Q: What does r2SCAN+U give for Ni3(AsO4)2 (Cmce) (remark: the magnetic order is undecided)?
A: The net moment is 0.0 μB per atom.